clean InP (110), reaction Te (adatom) + P (top layer) → Te (top layer) + P (adatom) (incorporation of an adatom), surface cell area 1.47 nm² by r2SCAN+rVV10 => Bader charge of Te as an adatom -0.26 e, q_Bader(Te, top layer) -0.60 e